Calculated properties

Compound; Case; Method; Remark; Desorption reaction energy [eV]
otherwise H-covered cubic SiC(001)-2×1 (3C polytype); reaction NH2* → NH2(g) (desorption of a radical) at a surface Si atom, neighbouring Si capped by H, 1.52 nm² simulation cell; rev-vdW-DF2//r2SCAN+rVV10; not checked against measurements; 4.19